formula  space group  case  theory  remark  result
LaIrC2  Cmcm  -  WC  -  calculated band gap 0.00 eV
BaMgPd2Ag2  P-3m1  -  rSCAN  doubtful: it includes the strain energy of another functional's geometry  ΔE_f -0.31 eV atom⁻¹
CrFePd8Au2  Fmmm  -  r²SCAN  not the ground state  ΔE_f -0.10 eV atom⁻¹
KAgO2  C2/m  -  PBEsol+D3  doubtful: it relaxed to a cell whose proportions differ from the given one's by over 8%  directionally averaged hole effective mass (harmonic mean) 1.672 m_e; G_Hill 23.61 GPa; Young's modulus E in the Hill approximation 61.59 GPa; VRH Poisson's ratio 0.304; polycrystalline longitudinal sound velocity 4.146 km/s
In5N4As  I-4m2  -  HSE12s  -  near-Fermi-level density of states (DOS, window half-width ≈ 0.2 eV) 0.096 states/eV per atom
CsIrSe2  P-3m1  -  optB86b-vdW  without LO-TO splitting  highest optical phonon frequency at Γ 208 cm^-1
Mg4STe3  P3m1  -  PBEsol+U  -  average electron effective mass 0.22 m_e
SrAu2Te2  P-3m1  -  optPBE-vdW  -  volume per atom 31.3 Å3/atom
CdSiN2  I-42d  -  r²SCAN  -  static ε_r 11.0
BaHfN2  P4/nmm  -  GGA-PBEsol  -  ΔE_f -1.44 eV atom⁻¹
CoPdCu2N  P4/mmm  -  PET-OMat-S (machine-learned potential)  -  lowest q = 0 optical phonon frequency ν_opt (minus sign if imaginary) 117.8 cm^-1
YAgO2  P6_3/mmc  external pressure of 12 GPa  HSE  -  calculated band gap 4.05 eV